Computed values

At the PBEsol on HSE06 geometries level, a N-on-Al antisite defect in wurtzite AlN (charge -1, spin 1/2, about Cs symmetry, nucleus: N with 1 N at 1.45 Å and 3 Al at 1.92 to 2.06 Å, 1.45 Å from the atom with the most spin, mean of 2 alike) shows a ¹⁴N isotropic hyperfine coupling constant of -0.34 MHz, an axial part b of the ¹⁴N hyperfine interaction (A∥ = a_iso + 2b) of 5.92 MHz, a ¹⁴N NQCC of 4.20 MHz and a local spin population from Voronoi analysis of 0.114 electrons.
According to PBEsol on HSE06 geometries, interstitial Pt in β-Si3N4 in P63/m (charge -1, spin 1/2, about C3h symmetry, nucleus: N with 3 Si at 1.73 to 1.74 Å, 5.99 Å from the atom with the most spin, mean of 6 alike) (remark: this charge is never the stable one) has a ¹⁴N isotropic hyperfine coupling constant of 0.94 MHz, an axial part b of the ¹⁴N hyperfine interaction (A∥ = a_iso + 2b) of 0.09 MHz, a ¹⁴N NQCC of -2.23 MHz and a local spin population from Voronoi analysis of 0.002 electrons.
At the DD-PBE0 on HSE06 geometries level, the N self-interstitial in α-GaN (charge +1, spin 1, about Cs symmetry, nucleus: N with 1 N at 1.26 Å and 2 Ga at 1.96 Å, part of the defect and with the most spin, mean of 2 alike) shows a ¹⁴N isotropic hyperfine coupling constant of 10.4 MHz, an axial part b of the ¹⁴N hyperfine interaction (A∥ = a_iso + 2b) of 12.4 MHz, a ¹⁴N NQCC of 0.62 MHz and a local spin population from Voronoi analysis of 0.795 electrons.
According to PBEsol on HSE06 geometries, a vacancy of N next to interstitial H in h-BN in P63/mmc (at the measured lattice, charge -1, spin 1/2, about Cs symmetry, nucleus: N with 3 B at 1.45 to 1.58 Å, 1.58 Å from the atom with the most spin, mean of 2 alike) has a ¹⁴N isotropic hyperfine coupling constant of -2.73 MHz, an axial part b of the ¹⁴N hyperfine interaction (A∥ = a_iso + 2b) of 0.36 MHz, a ¹⁴N NQCC of 0.69 MHz and a local spin population from Voronoi analysis of 0.007 electrons.
According to PBEsol on HSE06 geometries, Cu replacing Si in Si2N2O in Cmc2_1 (charge 0, spin 3/2, about C1 symmetry, nucleus: N with 2 Si at 1.75 to 1.77 Å and 1 Cu at 1.89 Å, 1.89 Å from the atom with the most spin) has a ¹⁴N isotropic hyperfine coupling constant of 15.5 MHz, an axial part b of the ¹⁴N hyperfine interaction (A∥ = a_iso + 2b) of 4.77 MHz, a ¹⁴N NQCC of 1.02 MHz and a local spin population from Voronoi analysis of 0.615 electrons.